Calculations on Ga2Al3Sb2As3 (Cm) with PET-OMat-S (machine-learned potential) yield an average volume per atom of 26.0 Å³ per atom.